Computed values

[DFT-PBEsol] tetragonal diplatinum silicide (remark: without LO-TO splitting): top optical phonon = 341 cm⁻¹
[DFT-PBEsol] AlGa₃N₄ in No. 25 (remark: without LO-TO splitting): top optical phonon = 715 cm⁻¹